Computed values

(110) Ti2Ru3Ni2Al3 surface [C2/m], 8.0 Å thick
functional: DFT-r2SCAN
density of states within about 0.2 eV of the Fermi energy: 0.504 states/eV per atom

Ta2Ru [I4/mmm], (001) surface, 4.8 Å film
functional: DFT-PBEsol
density of states within about 0.2 eV of the Fermi energy: 1.167 states/eV per atom

PtAu4Ag [Cmc21], (110) surface, 8.4 Å film
functional: r²SCAN+SOC
remark: doubtful
density of states within about 0.2 eV of the Fermi energy: 0.445 states/eV per atom

(110) PtPd8As2 surface [C2/m], 11.5 Å thick
functional: DFT-HSE06
density of states within about 0.2 eV of the Fermi energy: 0.427 states/eV per atom

(010) RuSnSe surface [P2_1/c], 9.4 Å thick
functional: DFT-r2SCAN
density of states within about 0.2 eV of the Fermi energy: 0.574 states/eV per atom

NbSiSe [P4/nmm], sheet, 2 layers
functional: DFT-r2SCAN
density of states within about 0.2 eV of the Fermi energy: 0.379 states/eV per atom

MgLaPd [P-62m]
functional: DFT-HSE06
density of states within about 0.2 eV of the Fermi energy: 0.595 states/eV per atom

(10-11) α-Ti surface [P6_3/mmc], 11.0 Å thick
functional: DFT-PBEsol
density of states within about 0.2 eV of the Fermi energy: 1.669 states/eV per atom

BaRuPF [P4/nmm]
functional: DFT-r2SCAN
density of states within about 0.2 eV of the Fermi energy: 0.245 states/eV per atom

(110) CoPt2Cu surface [P4/mmm], 3.8 Å thick
functional: DFT-r2SCAN
density of states within about 0.2 eV of the Fermi energy: 0.754 states/eV per atom
DOS spin polarization near EF: -52.33 %
highest spin moment of any atom: 2.341 Bohr magnetons

(0001) Mg4PdZn2 surface [R-3m], 14.4 Å thick
functional: BEEF-vdW
density of states within about 0.2 eV of the Fermi energy: 0.400 states/eV per atom

(100) CaRuCoAs2 surface [I-4m2], 5.9 Å thick
functional: HSE12s
density of states within about 0.2 eV of the Fermi energy: 0.411 states/eV per atom

(100) LaPtGa2Al surface [Imm2], 17.0 Å thick
functional: DFT-HSE06
density of states within about 0.2 eV of the Fermi energy: 0.478 states/eV per atom

Ag4CuS2 [R-3m]
functional: DFT-PBEsol
density of states within about 0.2 eV of the Fermi energy: 0.303 states/eV per atom

Hf2IrSi2, thin (100)-oriented layer, about 8 Å thick, orientation given in the ordered crystal's axes, with cobalt in place of the outermost iridium
functional: DFT-HSE06
density of states within about 0.2 eV of the Fermi energy: 0.403 states/eV per atom
DOS spin polarization near EF: 7.56 %
highest spin moment of any atom: 1.832 Bohr magnetons

YCuPb [P63mc]
functional: DFT (LDA)
density of states within about 0.2 eV of the Fermi energy: 0.161 states/eV per atom